Simulation summary

RPBE//r2SCAN+rVV10 gives the reaction O-H* + TiCl4 → O-TiCl3* + HCl (first ligand exchange) on hydroxylated α-Al₂O₃ substrate, (0001) face, bridging OH site density 15.3 nm⁻² (1.37 nm² cell) (remark: r2SCAN+rVV10 missed its lab check on barriers; the path ends above the lowest product, and the step's own rise may be far lower) an Ea,overall incl. desorption (largest energy increase from any state to a later one) of 0.59 eV.